Computed values

At the rev-vdW-DF2 level, Al(N(CH3)3) adsorbed on Pt(111) shows a shortest bond from adsorbate Al to surface Pt of 2.37 Å, a Al-N bond length within the adsorbate of 1.98 Å and a C-N bond length within the adsorbate of 1.49 Å.